| Formula | Symmetry | Case | Theory | Remark | Result |
|---|---|---|---|---|---|
| Al3Ga3InN7 | R3m, No. 160 | - | r²SCAN50 | - | theoretical widest gap near the Fermi level 5.046 eV; theoretical gap between filled and empty levels 5.046 eV |
| TiTaZr2O8 | C222, No. 21 | - | optPBE-vdW | - | density of states within about 0.4 eV of the Fermi level 0.318 states/eV per atom; spin polarisation near the Fermi level 64.42 %; largest spin moment on one atom 0.747 μB |
| InCd2NaS4 | I-42m, No. 121 | - | DFT-PBEsol | - | hole mass (harmonic mean over directions) 0.441 m_e; shear modulus (Hill average) 13.14 GPa; Young's modulus (Hill average) 36.15 GPa; elastic constant C11 61.78 GPa; elastic constant C12 43.27 GPa |
| Mo2NbSe4Te2 | - | point defect Bi_Mo (next to 6 Se) in a sheet, 1 in 6 | DFT-r2SCAN | - | lattice constant a 3.547 Å; lattice constant b 18.06 Å; height between the outermost atoms 3.909 Å; mean distance from the doped site to its 6 nearest neighbours 2.822 Å; change in area per atom 6.263 % |
| Zr2TaSi2 | P4/mbm | (100) surface, 6.8 Å film | DFT-HSE06 | - | work function 3.68 eV |
| ilmenite-type TiNiO3 | - | (11-20) facet, 7.5 Å film | r²SCAN+rVV10 | not the ground state | ionization energy 6.59 eV |
| Ir2Ni | Pnma | neutral Ir vacancy (site 2 of 2), 24-atom cell | rev-vdW-DF2 | - | density of states within about 0.4 eV of the Fermi level 1.376 states/eV per atom |
| Na2TlPO4 | I-42m | (100) surface, 11.2 Å film | DFT-r2SCAN | - | electron affinity 3.07 eV |
| Al8La3Sr | P3m1, No. 156 | point defect Ga_Al (site 1 of 4), 1 in 24 | DFT-r2SCAN | - | substitution energy -0.15 eV |
| MnTa | Pm-3m, No. 221 | (110) facet, 10.7 Å film | DFT (LDA) | doubtful: it includes the strain energy of another functional's geometry | surface energy 3.31 J/m2 |
| 6H-ZnS | P63mc | B substituting for Zn (site 2 of 3), 1 in 18 | r²SCAN+rVV10 | doubtful | net spin moment of the cell 0.375 μB; largest spin moment on one atom 0.041 μB |
| AlFe2 | I4/mmm, No. 139 | (100) facet, 7.2 Å film | DFT-r2SCAN | - | work function 3.84 eV |
| K6O2Se | P-31m | (11-20) surface, 13.8 Å film | DFT (LDA) | - | ionization energy 1.97 eV |
| Al2ZnAu2La | C2/m, No. 12 | point defect Ni_Au, 1 in 8 | HISS | - | density of states within about 0.4 eV of the Fermi level 0.401 states/eV per atom |
| Ga2Ni5Si | I4/mmm, No. 139 | (100) facet, 7.3 Å film | DFT-HSE06 | doubtful: it includes the strain energy of another functional's geometry | surface energy 1.59 J/m2 |
| Ni2Co | P-3m1, No. 164 | (0001) facet, 6.0 Å film | r²SCAN-L | - | work function 4.72 eV |
| GaCu3Ca2 | P6_3/mmc, No. 194 | - | DFT-r2SCAN | - | volume 17.7 Å³/atom |
| ZnCdMg6S8 | P4/mmm, No. 123 | point defect As_S (next to 6 Mg), 1 in 16 | DFT-r2SCAN | - | lattice constant a 5.261 Å; lattice constant c 10.47 Å; mean distance from the doped site to its 6 nearest neighbours 2.680 Å; change in volume per atom 1.438 % |
| SnHf2GeO8 | Cmm2, No. 35 | - | DD-r²SCANH | - | theoretical widest gap near the Fermi level 5.361 eV; theoretical gap between filled and empty levels 5.361 eV |
| MoPt5Cu4 | P4/mmm | (110) surface, 7.8 Å film | vdW-DF2 | - | density of states within about 0.2 eV of the Fermi level 0.764 states/eV per atom |
| Zr2SrBaAs4O16 | C2/m, No. 12 | - | MACE-MPA-0 (machine-learned potential) | - | elastic Debye temperature 352.0 K |
| CoLaN3 | C2/m, No. 12 | point defect Fe_Co, 8.33% Fe | r²SCAN+rVV10 | doubtful | net spin moment of the cell 1 μB; largest spin moment on one atom 1.643 μB |
| LiSr3TaO6 | R-3c | neutral Sr vacancy, 44-atom cell | DFT-PBEsol | - | mean outward shift of the defect site's first shell of neighbours 0.150 Å; largest shift of a host atom 0.679 Å |
| AlGaCu | P4/nmm, No. 129 | (100) facet, 22.4 Å film | DFT-HSE06 | - | work function 4.49 eV |